DFT results

Q: What does r2SCAN ΔSCF give for an aluminum–nitrogen divacancy (v_Al–v_N) in wurtzite aluminium nitride (space group P6_3mc) (charge 0, atom: Al with 3 N at 1.80 to 1.82 Å, 2.3 Å from the defect) (remark: such values missed their lab check, which had only other elements; less sure, as charge may have moved towards the hole)?
A: The core-level Al 2p binding-energy shift (relative to the perfect crystal) is 1.01 eV and the final-state (screening) part of the Al 2p shift (relative to the perfect crystal) is -0.08 eV.

Q: What does HSE06 ΔSCF give for an Al atom (bonded to 4 O at 1.73 to 1.80 Å; 2.4 Å from the defect's centre; 0.9 Å into the amorphous Al2O3 from the interface) at interstitial H (charge +1; 0.4 Å into the amorphous Al2O3 from the interface) in a stack of amorphous SiO2 capped with amorphous Al2O3 (remark: atoms' shifts narrowly missed their lab check; one small model of the interface; the frozen core made Al's shifts 12% off in test molecules)?
A: The core-level Al 2p binding-energy shift (relative to the same atom without the defect) is 1.50 eV.

Q: What does HSE06 ΔSCF on r2SCAN geometries give for the aluminum-aluminum pair (Al_Hf–Al_Zr) in hafnium zirconate (space group Pc) (polar orthorhombic phase, Hf and Zr in alternate (001) planes, charge -2, atom: Al with 6 O at 1.90 to 2.11 Å, part of the defect) (remark: such values missed their lab check, which had only other elements)?
A: The core-level Al 2p binding-energy shift (relative to Al on Hf's site at charge -1) is -0.22 eV.

Q: What does r2SCAN ΔSCF on HSE06 geometries give for an Al atom (bonded to 4 O at 1.72 to 1.83 Å; 1.9 Å from the defect's centre; 1.8 Å into the amorphous Al2O3 from the interface) at an O vacancy (charge +2; 0.1 Å into the amorphous In3GaZn2O8 from the interface) in a stack of amorphous In3GaZn2O8 capped with amorphous Al2O3 (remark: atoms' shifts narrowly missed their lab check; one small model of the interface; includes a wider rearrangement of the stack; atoms move off their sites; the frozen core made Al's shifts 12% off in test molecules)?
A: The core-level Al 2p binding-energy shift (relative to the mean line inside the amorphous Al2O3 without the defect) is 0.45 eV.

Task: estimate the PBEsol ΔSCF on r2SCAN geometries result for an Al atom (bonded to 5 O at 1.80 to 2.06 Å and 1 N at 1.99 Å; 2.1 Å into the amorphous Al2O3 from the electrode's outer plane) in a stack of amorphous Al2O3 between TaN(001) electrodes with 4.8 more O per nm² (remark: atoms' shifts narrowly missed their lab check; one small model of the interface; the stack has a lower, rebuilt form; the shift's zero is unsure by a few tenths of an eV; the frozen core made Al's shifts 12% off in test molecules).
Answer: core-level Al 2p binding-energy shift (relative to the mean line 3 to 5.5 Å from the metal in the amorphous Al2O3) -0.39 eV, initial-state part of the Al 2p shift (relative to the mean line 3 to 5.5 Å from the metal in the amorphous Al2O3) 0.09 eV and final-state (screening) part of the Al 2p shift (relative to the mean line 3 to 5.5 Å from the metal in the amorphous Al2O3) -0.48 eV

Task: estimate the r2SCAN ΔSCF result for an Al atom (bonded to 8 Ti at 2.85 to 3.13 Å and 1 Hf at 3.30 Å; 1.7 Å from the defect's centre; in the electrode's outer plane) at an O vacancy (1.8 Å into the amorphous HfO2 from the electrode's outer plane) in a stack of Ti3AlC(001)/a-HfO2/Ti3AlC(001) stack (remark: atoms' shifts narrowly missed their lab check; one small model of the interface; the stack's own moments are left out; the frozen core made Al's shifts 12% off in test molecules).
Answer: core-level Al 2p binding-energy shift (relative to the mean line inside the electrode without the defect) 0.29 eV

Task: estimate the HSE06 ΔSCF on r2SCAN geometries result for the carbon-carbon pair (C_Al–C_O) in alpha-aluminium oxide (charge -3, atom: Al with 6 O at 1.83 to 2.29 Å and 1 C at 2.06 Å, 2.1 Å from the defect) (remark: such values missed their lab check, which had only other elements).
Answer: core-level Al 2p binding-energy shift (relative to the perfect crystal) -0.86 eV

Task: estimate the HSE06 ΔSCF result for an Al atom (bonded to 3 O at 1.70 to 1.86 Å and 1 As at 2.45 Å; 1.3 Å into the amorphous Al2O3 from the interface) in a stack of Al2O3 layer on the (110) surface of In0.5Ga0.5As (remark: atoms' shifts narrowly missed their lab check; one small model of the interface; the alloy is an ordered stand-in; the frozen core made Al's shifts 12% off in test molecules).
Answer: core-level Al 2p binding-energy shift (relative to the mean line inside the amorphous Al2O3) -1.45 eV

Task: estimate the PBEsol ΔSCF on HSE06 geometries result for an Al atom (bonded to 6 O at 1.84 to 1.99 Å; at the interface) in a stack of amorphous Al2O3 capped with amorphous HfO2 (remark: atoms' shifts narrowly missed their lab check; one small model of the interface; the frozen core made Al's shifts 12% off in test molecules).
Answer: core-level Al 2p binding-energy shift (relative to the mean line inside the amorphous Al2O3) -0.47 eV, initial-state part of the Al 2p shift (relative to the mean line inside the amorphous Al2O3) -0.14 eV and final-state (screening) part of the Al 2p shift (relative to the mean line inside the amorphous Al2O3) -0.33 eV

Task: estimate the r2SCAN ΔSCF result for the aluminum-niobium pair (Al_Sn–Nb_Sn) in rutile stannic oxide (space group P4_2/mnm) (charge 0, atom: Al with 6 O at 1.91 to 2.09 Å, part of the defect) (remark: such values missed their lab check, which had only other elements).
Answer: core-level Al 2p binding-energy shift (relative to Al on Sn's site at charge -1) 0.75 eV, initial-state part of the Al 2p shift (relative to Al on Sn's site at charge -1) 0.78 eV and final-state (screening) part of the Al 2p shift (relative to Al on Sn's site at charge -1) -0.03 eV

Task: estimate the PBEsol ΔSCF on r2SCAN geometries result for an Al atom (bonded to 4 O at 1.81 to 1.99 Å and 1 N at 1.93 Å; 2.0 Å into the amorphous Al2O3 from the electrode's outer plane) in a stack of TiN(001)/a-Al2O3/TiN(001) stack (remark: atoms' shifts narrowly missed their lab check; one small model of the interface; the stack has a lower, rebuilt form; the shift's zero is unsure by a few tenths of an eV; the frozen core made Al's shifts 12% off in test molecules).
Answer: core-level Al 2p binding-energy shift (relative to the mean line 3 to 5.5 Å from the metal in the amorphous Al2O3) -0.70 eV, initial-state part of the Al 2p shift (relative to the mean line 3 to 5.5 Å from the metal in the amorphous Al2O3) -0.26 eV and final-state (screening) part of the Al 2p shift (relative to the mean line 3 to 5.5 Å from the metal in the amorphous Al2O3) -0.44 eV

Task: estimate the r2SCAN ΔSCF result for As on Al's site in zinc-blende AlAs (space group F-43m) (charge 0, atom: Al with 4 As at 2.45 to 2.46 Å, 4.1 Å from the defect) (remark: such values missed their lab check, which had only other elements).
Answer: core-level Al 2p binding-energy shift (relative to the perfect crystal) 0.00 eV, initial-state part of the Al 2p shift (relative to the perfect crystal) 0.02 eV and final-state (screening) part of the Al 2p shift (relative to the perfect crystal) -0.02 eV